{"formula": "Gd2Ir2O7", "sg": "Fd-3m, cubic", "case": "neutral interstitial O, 44-atom cell", "xc": "HSE06 hybrid DFT", "remark": "doubtful: the cells may be in different spin or electronic states, so their differences needn't come from the stated change", "near-Fermi-level density of states (DOS, window half-width ≈ 0.4 eV) [states/eV per atom]": 0.047, "spin polarisation of the electronic states near the Fermi level [%]": -60.00, "net spin magnetic moment per cell [μ_B]": 60}
{"formula": "MgInBi", "sg": "Pnma, orthorhombic", "xc": "HSE06 hybrid DFT", "near-Fermi-level density of states (DOS, window half-width ≈ 0.4 eV) [states/eV per atom]": 0.193}
{"formula": "Mn6CN2", "sg": "P-31m, trigonal", "xc": "r2SCAN meta-GGA", "near-Fermi-level density of states (DOS, window half-width ≈ 0.4 eV) [states/eV per atom]": 0.531, "spin polarisation of the electronic states near the Fermi level [%]": -12.74, "largest single-site spin moment (m_max) [μ_B]": 2.528}
{"formula": "LaAg4Sn", "sg": "F-43m, cubic", "case": "neutral Sn vacancy, 24-atom cell", "xc": "OFR2", "near-Fermi-level density of states (DOS, window half-width ≈ 0.4 eV) [states/eV per atom]": 0.248}
{"formula": "ScGe", "sg": "C2/c, monoclinic", "xc": "DFT (PBEsol)", "near-Fermi-level density of states (DOS, window half-width ≈ 0.4 eV) [states/eV per atom]": 0.510}
{"formula": "CaCoTeO6", "sg": "P312, trigonal", "case": "neutral interstitial Li, 27-atom cell", "xc": "v2-sregTM", "near-Fermi-level density of states (DOS, window half-width ≈ 0.4 eV) [states/eV per atom]": 0.402, "spin polarisation of the electronic states near the Fermi level [%]": -67.86, "net spin magnetic moment per cell [μ_B]": 1.996, "largest single-site spin moment (m_max) [μ_B]": 0.530}
{"formula": "Sr2SnGe2", "sg": "P4/mbm, tetragonal", "case": "neutral antisite Sn on the Ge sublattice, 30-atom cell", "xc": "DFT (PBEsol)", "near-Fermi-level density of states (DOS, window half-width ≈ 0.4 eV) [states/eV per atom]": 0.433}
{"formula": "Co3Zn", "sg": "P-6m2", "case": "Ni substituting for Co (next to 12 Co), 16.7% Ni", "xc": "HSE06 hybrid DFT", "near-Fermi-level density of states (DOS, window half-width ≈ 0.4 eV) [states/eV per atom]": 0.334, "spin polarisation of the electronic states near the Fermi level [%]": -34.60, "net spin magnetic moment per cell [μ_B]": 10.12, "largest single-site spin moment (m_max) [μ_B]": 2.142}